monoclinic zirconia (P2_1/c, #14), Mg at the Zr position (MgZr), charge 0, atom: Zr with 6 O at 2.06 to 2.23 Å, 3.7 Å from the defect
functional: r²SCAN
ground-state q_Bader(Zr): 2.63 e
defect-induced change in the Bader charge on zirconium: -0.03 e